Calculated properties

r2SCAN+rVV10 predicts that BiTe2 in P1 (no spin) has a formation energy of -0.14 eV per atom.
r2SCAN+rVV10 predicts that Ca2ThTe4 in No. 65 has a formation energy of -1.67 eV per atom.
r2SCAN+rVV10 gives BaIn2BiSb in No. 166 a formation energy of -0.59 eV per atom.
r2SCAN+rVV10 gives Cu3CdSbS5 in P-4 a formation energy of -0.39 eV per atom.
r2SCAN+U gives Sr10Ni5O19 in No. 71 a formation energy of -2.23 eV per atom.
r2SCAN+U+rVV10 predicts that MgCrC2O6 in P-1 has a formation energy of -1.93 eV per atom.
r2SCAN+rVV10 predicts that Ag4ZnS3 in No. 1 has a formation energy of -0.29 eV per atom.
r2SCAN+U gives La5Ti4OsO18 in No. 146 a formation energy of -3.35 eV per atom.
r²SCAN gives Fe4Pt5 in No. 139 a formation energy of -0.25 eV per atom.
r²SCAN predicts that GeN in No. 194 (spin-paired calculation) has a formation energy of 0.07 eV per atom.
r2SCAN+rVV10 predicts that Ba5Ti4Ge(BO3)10 in No. 167 has a formation energy of -3.00 eV per atom.
r²SCAN predicts that FeCo2Si5 in No. 166 (spin-paired calculation) has a formation energy of -0.30 eV per atom.
r2SCAN+rVV10 gives MgNiGe3As4 in P1 (no spin) a formation energy of -0.07 eV per atom.
r2SCAN+rVV10 predicts that Co4Pd in I4/m has a formation energy of 0.06 eV per atom.
r2SCAN+U gives nickel orthosilicate olivine a formation energy of -2.05 eV per atom. Experiment gives Ni2SiO4 (Pnma) a formation enthalpy of -329.4 kcal/mol (298 K, from 800-1100 C equilibria, heat capacity assumed equal to Fe2SiO4, CO/CO2 equilibrium).
r2SCAN+U gives CuTi2MoO6 in No. 2 a formation energy of -2.51 eV per atom.